DFT results

Task: estimate the DFT (LDA) result for P42/nmc-phase HfO2 with 12.5% Al and 6.25% Ce cation substitution, compensated by vacancies on 3.12% of the O sites (cell and ions relaxed to zero stress, single Hf26Al4Ce2O62 SQS cell) (remark: not checked against measurements; the tetragonal cell is distorted, and is tetragonal only on average).
Answer: shortest edge of the pseudocubic cell 5.004 Å, middle edge of the pseudocubic cell 5.024 Å and longest edge of the pseudocubic cell 5.129 Å

Q: What does scalar-relativistic CCSD(T) give for an isolated system of one neutral sodium atom and one neutral cesium atom (head-on approach along the lowest potential curve found, at the stated c.m. energy) (remark: not checked against measurements)?
A: The distance of closest approach (at 1000 eV) is 0.526 Å.

Q: What does LAK on r2SCAN geometries give for an O atom (bonded to 4 In; 3.92 Å from the defect) at an O vacancy holding one H (charge -1; as H on metal; the missing O was bonded to 3 In and 1 Zn; nearest metals In at 2.0 Å, In at 2.1 Å, Zn at 2.3 Å, In at 2.5 Å and Zn at 3.3 Å) in In-Ga-Zn oxide (amorphous, 2:1:1 metal atomic ratio) (remark: such values missed their lab check; a learned potential made the glass; it may ionize in a larger cell; metals trap two of the electrons, and in HSE06 such forms are almost never as stable as charge +1; includes a lasting rearrangement of the glass)?
A: The quadrupole coupling C_Q of ¹⁷O is 3.29 MHz.

Task: estimate the vdW-DF2 result for Si(nPr)Cl3 adsorbed on bare Mo(110) (coverage 0.89 per nm², reacted: split into SiC3H7 (on Mo) and 3 × Cl (on Mo), 3 Si-Cl bonds opened) (remark: the same calculation in r2SCAN+rVV10 missed its lab check; other products may be lower).
Answer: reactive adsorption energy from the gas (negative if exothermic) -4.22 eV

Task: estimate the HSE06 + transition-state theory with a kT/h prefactor result for a vacant O site near the interface of amorphous Al2O3 on bixbyite-phase In2O3(001) (1.2 Å into the amorphous Al2O3 from interface 1, total charge +2, reaction: H in the O vacancy + H on a nearby anion → the vacancy + H2) (remark: one path at one site in one model; the reactants have a lower arrangement; not checked against measurements).
Answer: log10 of the zero-point-corrected forward rate per second (at 125 °C) 5.2 and log10 of the zero-point-corrected forward rate per second (at 400 °C) 8.6

Task: estimate the r2SCAN+rVV10 result for AlMe2Cl adsorbed on bare β-Ga2O3(010) (molecular adsorbate, areal density 0.73 nm⁻²) (remark: not checked against measurements; counts from the monomer, though the vapour can be largely dimers; the surface is metastable, as it has a lower form; at best metastable, as a reacted form is lower in r2SCAN+rVV10).
Answer: adsorption energy (negative if bound) -3.15 eV

Q: What does DFT-r2SCAN give for a Ga atom (bonded to 6 O; 3.79 Å from the defect) at an O vacancy holding one H (charge -1; as H on metal; the missing O was bonded to 2 In and 1 Ga; nearest metals Ga at 1.8 Å, In at 2.2 Å, In at 2.2 Å, Ga at 3.4 Å and In at 3.5 Å) in amorphous In-Ga-Zn oxide (In:Ga:Zn = 2:3:1) (remark: such values missed their lab check; a learned potential made the glass; it may ionize in a larger cell; metals trap two of the electrons, and in HSE06 such forms are almost never as stable as charge +1; includes a lasting rearrangement of the glass)?
A: The quadrupole coupling C_Q of ⁷¹Ga is 9.0 MHz and the field-gradient asymmetry η is 0.87.

Q: What does r2SCAN+rVV10//rev-vdW-DF2 give for the reaction Al(EtCp)(CH3)* → Al(EtCp)* + CH3* on Al-terminated RuAl(100) (remark: the same calculation in rev-vdW-DF2 missed its lab check)?
A: The activation barrier from the adsorbed reactant is 1.62 eV.

Task: estimate the HSE06-D3(BJ)//r2SCAN+rVV10 result for (1,3-cyclohexadiene)(p-cymene)ruthenium adsorbed on a full inhibitor layer of acetic acid (bound by AcOH + OH* → C2H3O2* + H2O; 3.4 per nm²) on amorphous SiO2 film surface with an areal OH density of 4.1/nm² (simulation cell cross-section 1.45 nm²) (remark: not checked against measurements; one patch of a glass that a learned potential made; the slab has a lower form).
Answer: molecular adsorption energy (negative if bound) -0.92 eV

Q: What does PBEsol ΔSCF on r2SCAN+rVV10 geometries give for a surface Zn atom (bonded to 4 O; 1.2 Å below the adsorbate-free surface's top heavy atom; one of 3 alike) beside reacted SiCl4 (split into Cl3Si (on O) and Cl (on Zn)) on hydroxylated wurtzite ZnO(0001), with 5.6 bridging OH per nm² (coverage 0.92 per nm²) (remark: its lab check passed, but had no case like this; the slab has an unscreened polarization field; the slab's own field lowers the top's lines by roughly 0.2 eV against the substrate's; its calibration, in a metal, may not carry over; other products may be lower)?
A: The core-level Zn 2p3/2 binding energy (from the vacuum level of the adsorbate-free surface, calibrated to one measured line) is 1024.55 eV.

Task: estimate the PBE0-D3(BJ)/SMD//B3LYP-D4 result for the reaction of H3PO4 with Sn(OH)3–OSn(OH)3 (model compound for SnO2) that cleaves the Sn–O linkage in aqueous solution (3 additional explicit waters, etchant concentration 1 mol/L, via initial coordination of the entering group to the metal) (remark: this method missed its lab check; in ωB97M-V/SMD it lies below a neighboring minimum, so is no barrier from that side; includes the metal's uptake of water; the metal may hold too few waters; forms with a further bridge, which can be much lower, were left out).
Answer: Gibbs energy of the second transition state relative to the separated reactants (2 H transfers, 25 °C) -44.5 kJ/mol and Gibbs energy of the third transition state relative to the separated reactants (Sn-O breaks, 25 °C) -53.0 kJ/mol

Q: What does r2SCAN+rVV10 give for the reaction GaCl* + F* + SiCl4(g) → GaCl2* + SiFCl3(g) at a top Ga atom (originally bonded to 5 F) on amorphous GaF3 (1.39 nm^2 surface supercell) (remark: not checked against measurements; a state may be metastable; one site of one small amorphous model)?
A: The reaction energy of the ligand's uptake is -0.66 eV.

Task: estimate the r2SCAN+rVV10 result for AlN (wurtzite), Ca content 16.7% and Zr content 16.7% of cation sites ((0001) thin film under 0% biaxial strain, one quasirandom Al32Ca8Zr8N48 supercell).
Answer: effective coordination number of Al 3.9, mean bond length of Al 1.911 Å, effective coordination number of Ca 4.0, mean bond length of Ca 2.281 Å, effective coordination number of Zr 4.0 and mean bond length of Zr 2.067 Å

Q: What does scalar-relativistic r2SCAN give for an isolated system of one neutral magnesium atom and one neutral chromium atom (lowest state found, a positive value means Cr is the positive end of the dipole)?
A: The dipole moment (0.15 Å apart) is -0.11 D, the dipole moment (0.2 Å apart) is 0.69 D, the dipole moment (0.25 Å apart) is 1.09 D, the dipole moment (0.3 Å apart) is 0.88 D, the dipole moment (0.35 Å apart) is 4.43 D and the dipole moment (0.4 Å apart) is 4.34 D.

Task: estimate the transition-state theory on rev-vdW-DF2 with r2SCAN+rVV10's prefactor result for a single Ru adatom on bare ZrN(100) (remark: the same calculation in r2SCAN+rVV10 missed its lab check on barriers; the program warned about an electronic state).
Answer: rate per path of hopping in the easiest direction (25 °C) 1.9e-08 s⁻¹, rate per path of hopping in the easiest direction (100 °C) 0.00021 s⁻¹, rate per path of hopping in the easiest direction (250 °C) 8.4 s⁻¹ and rate per path of hopping in the easiest direction (400 °C) 3000 s⁻¹

Task: estimate the ωB97M-V//ωB97X-D3(BJ) result for the dissociative attachment process e + GeH2Cl → Cl⁻ + GeH2 in the gas phase (remark: not checked against measurements).
Answer: thermochemical threshold energy at 0 K -0.61 eV